Within r²SCAN, CaY4O4TeF4 (P4/mmm) is found to have an enthalpy of formation of -3.87 eV/atom.

Within HSE06, SrMn15TeS15 (R3m) is found to have a net spin moment of 0.16 μ_B/atom.

orthorhombic OsAsP (Pmn2_1) was studied in r²SCAN, where its atomic volume equals 15.9 Å3/atom.

Within r²SCAN, a neutral N-site vacancy (VN) in orthorhombic Ta17SbN30 (Amm2) is found to have a vacancy-induced change in total magnetic moment of 0.00 μ_B.